Calculated properties

## orthorhombic WCu3O5 (space group Pmma)
r2SCAN+U results
max. atomic moment: 0.57 μB
μ0M: 0.00 T
magnetic energy difference ΔE = E_other − EFM (lowest-energy other order): -22 meV per magnetic atom

## cubic WMgSrBaO6 (space group F-43m)
DFT-r2SCAN results
magnetic moment per atom: 0.0 μB/atom